DFT results

Formula; Case; Theory; Remark; ΔE relative to the polar Pca2_1 film [meV per formula unit]
La,Nb:HfO2, orthorhombic Pbcn, 6.25% La + 6.25% Nb on cation sites; polar-phase (001) in-plane lattice, ε_∥ = 0%, this phase in its lowest-energy epitaxial orientation, single quasirandom Hf28La2Nb2O64 supercell; r2SCAN+rVV10; not checked against measurements; 68.5
vacancy-compensated La-doped Pca2₁ Hf0.5Zr0.5O2, La on 12.5% of cation sites and vacancies on 3.12% of O sites; polar-phase (001) in-plane lattice, ε_∥ = +2%, this phase in its lowest-energy epitaxial orientation, single quasirandom Hf14Zr14La4O62 supercell; DFT-r2SCAN; "not checked against measurements; the polar phase is strongly distorted; the best-oriented polar phase is strongly distorted"; -11.7
antipolar orthorhombic Pbca HfO2 with an yttrium cation fraction of 6.25% and a compensating oxygen-vacancy concentration of 1.56% of O sites; polar-phase (001) in-plane lattice, ε_∥ = 0%, this phase in its lowest-energy epitaxial orientation, single quasirandom Hf30Y2O63 supercell; DFT-r2SCAN; not checked against measurements; -11.9
Al-doped Pbcn HfO2 (12.5 cat.% Al) with compensating O vacancies on 3.12% of O sites; polar-phase (001) in-plane lattice, ε_∥ = 0%, this phase in its lowest-energy epitaxial orientation, single quasirandom Hf28Al4O62 supercell; DFT-PBEsol; "not checked against measurements; a more distorted form of the stress-free polar phase is lower"; 32.5